With DFT (PBEsol), we obtain for substitutional cadmium on the aluminum site (Cd_Al) (site 2 of 4) in triclinic Al4GaBP6 in P1, #1 (1/8 substitution) a substitutional energy of 1.76 eV.

Calculations on substitutional lead on the vanadium site (Pb_V) in A15 IrV3 in Pm-3n, #223 (1/24 substitution) with DFT-LDA (remark: doubtful: it includes the strain energy of another functional's geometry) yield a substitutional energy of 2.87 eV.

With BEEF-vdW, we obtain for substitutional bismuth on the germanium site (Bi_Ge) in monoclinic In2Ag2GeSe6 in Cc, #9 (1/4 substitution) (remark: doubtful: it includes the strain energy of another functional's geometry) a substitutional energy of 1.44 eV.

Calculations on Ru substituting for Zr in ZrO2 in P42/nmc (1 in 16) with vdW-DF-cx (remark: doubtful: it includes the strain energy of another functional's geometry) yield a substitutional energy of 9.43 eV.

With PET-MAD-S 1.6 (machine-learned potential), we obtain for substitutional lead on the indium site (Pb_In) in cubic InLa7 in Fm-3m, #225 (1/4 substitution) a substitutional energy of -0.32 eV.

With r²SCAN+SOC, we obtain for substitutional antimony on the silicon site (Sb_Si) (site 4 of 4) in tetragonal W3NbSi8 in P4/mmm, #123 (1/32 substitution) a substitutional energy of 1.67 eV.

Calculations on substitutional bromine on the selenium site (Br_Se) in trigonal TlAg2NaSe2 in P-3m1, #164 (1/18 substitution) with vdW-DF (remark: doubtful: it includes the strain energy of another functional's geometry) yield a substitutional energy of -0.39 eV.

Calculations on Si substituting for Ge in Cs2GeClBr5 in I4mm (1 in 4) with PET-OMat-S (machine-learned potential) yield a substitutional energy of -0.81 eV.

Calculations on Ti substituting for V in rutile VO2 in P42/mnm (1 in 8) with DFT (PBEsol) yield a substitutional energy of -1.84 eV.

With PET-MAD-S 1.6 (machine-learned potential), we obtain for substitutional lithium on the copper site (Li_Cu) (site 1 of 2) in tetragonal Cu3Au in I4/mmm, #139 (1/24 substitution) a substitutional energy of -0.66 eV.

With OFR2, we obtain for substitutional phosphorus on the germanium site (P_Ge) (next to 1 Ge and 3 Sn) in trigonal Sn5Ge7 in P3, #143 (1/21 substitution) (remark: doubtful: it includes the strain energy of another functional's geometry) a substitutional energy of 0.12 eV.

Calculations on substitutional lead on the indium site (Pb_In) in cubic InTe (indium monotelluride) in Fm-3m, #225 (1/16 substitution) with r²SCAN+SOC (remark: doubtful: it includes the strain energy of another functional's geometry) yield a substitutional energy of 0.12 eV.

Calculations on substitutional tin on the indium site (Sn_In) in monoclinic Al3In2P5 in C2, #5 (1/6 substitution) with r²SCAN+D3(BJ) yield a substitutional energy of 1.68 eV.

Calculations on substitutional cobalt on the iridium site (Co_Ir) in orthorhombic IrCaSr2 in Pnma, #62 (1/8 substitution) with PET-OMat-S (machine-learned potential) yield a substitutional energy of 1.76 eV.

With HSE06 hybrid DFT, we obtain for substitutional arsenic on the silicon site (As_Si) in tetragonal AlPdCaSi2 in I-4m2, #119 (1/18 substitution) a substitutional energy of -0.06 eV.

With DFT (PBEsol), we obtain for substitutional mercury on the zinc site (Hg_Zn) in stannite-type CZTS (1/4 substitution) a substitutional energy of 1.32 eV.

Calculations on Au substituting for Ru (next to 8 Al, 2 Co, 1 Ni and 3 Ru) in Ru3CoNi2Al6 in Amm2 (1 in 6) with WC (remark: doubtful: it includes the strain energy of another functional's geometry) yield a substitutional energy of 0.58 eV.

Calculations on substitutional niobium on the vanadium site (Nb_V) in orthorhombic Au3V in Pmmn, #59 (1/8 substitution) with r2SCAN meta-GGA (remark: doubtful: it includes the strain energy of another functional's geometry) yield a substitutional energy of -0.01 eV.

Calculations on P substituting for S (site 5 of 6) in Cd3HgZn2S6 in P3m1 (1 in 18) with DFT-LDA (remark: doubtful: it includes the strain energy of another functional's geometry) yield a substitutional energy of 2.05 eV.

Calculations on substitutional phosphorus on the nitrogen site (P_N) (next to 3 Ca and 3 Zr) in rhombohedral TaZr3Ca4N8 in R-3m, #166 (1/16 substitution) with MACE-MPA-0 (machine-learned potential) yield a substitutional energy of 2.67 eV.

Calculations on Ge substituting for Nb in KNbO3 in Amm2 (1 in 8) with MACE-MPA-0 (machine-learned potential) yield a substitutional energy of 5.49 eV.

Calculations on substitutional silicon on the arsenic site (Si_As) (site 2 of 5) in monoclinic Al5InAs5Sb in Pm, #6 (1/20 substitution) with HSE06 hybrid DFT (remark: doubtful: it includes the strain energy of another functional's geometry) yield a substitutional energy of 2.12 eV.

With SevenNet-0 (machine-learned potential), we obtain for substitutional rhodium on the cobalt site (Rh_Co) (site 1 of 2) in tetragonal Co3FeSc4 in I4/mmm, #139 (1/12 substitution) a substitutional energy of -1.34 eV.

Calculations on substitutional cadmium on the zinc site (Cd_Zn) in monoclinic Zn2MgS3 in Cm, #8 (1/10 substitution) with DFT (PBEsol) (remark: doubtful: it relaxed to a cell whose proportions differ from the given one's by over 8%) yield a substitutional energy of 0.43 eV.

Calculations on substitutional zinc on the indium site (Zn_In) in cubic InPdZr6 in Pm-3, #200 (1/4 substitution) with PET-MAD-S 1.6 (machine-learned potential) yield a substitutional energy of 0.57 eV.

Calculations on substitutional rhodium on the platinum site (Rh_Pt) in tetragonal AlCuPt2 in P4/mmm, #123 (1/16 substitution) with r²SCAN+SOC (remark: doubtful: it includes the strain energy of another functional's geometry) yield a substitutional energy of 0.34 eV.

Calculations on substitutional silver on the magnesium site (Ag_Mg) (site 3 of 3) in monoclinic Zn3Mg5O8 in P2/m, #10 (1/10 substitution) with r2SCAN meta-GGA yield a substitutional energy of 6.78 eV.

Calculations on substitutional sulfur on the nitrogen site (S_N) (site 2 of 4) in rhombohedral GaScY6N8 in R-3m, #166 (1/24 substitution) with PET-OMat-S (machine-learned potential) yield a substitutional energy of 0.11 eV.

With r²SCAN+SOC, we obtain for substitutional phosphorus on the carbon site (P_C) (site 4 of 6) in orthorhombic V3NbTa4C8 in Pmm2, #25 (1/16 substitution) a substitutional energy of 2.02 eV.

Calculations on Mg substituting for Co in Co3Si in P63/mmc (1 in 18) with MS-B86bl (remark: doubtful: it includes the strain energy of another functional's geometry) yield a substitutional energy of 1.32 eV.

Calculations on Pb substituting for Pd (site 3 of 4) in Pd2BiO4 in P-1 (1 in 8) with DFT-LDA (remark: doubtful: it includes the strain energy of another functional's geometry) yield a substitutional energy of -0.14 eV.

Calculations on substitutional carbon on the arsenic site (C_As) (site 2 of 3) in rhombohedral Ga6InAs7 in R3, #146 (1/14 substitution) with OFR2 (remark: doubtful: it includes the strain energy of another functional's geometry) yield a substitutional energy of 2.40 eV.